Compound	Case	Method	Remark	Shortest Cl-Zr bond length between adsorbate and surface [angstrom]	Shortest In-O bond length between adsorbate and surface [angstrom]	Shortest hydrogen bond donated by surface O-H groups, H···Cl distance [angstrom]	Largest change in In-Cl bond length on adsorption [angstrom]
InCl₃ on hydroxylated monoclinic ZrO₂(1̄11) with 4.5 bridging OH per nm²	undissociated, 0.75 molecules/nm²	r²SCAN+rVV10	a bond of the surface opens	2.76	2.10	2.44	0.194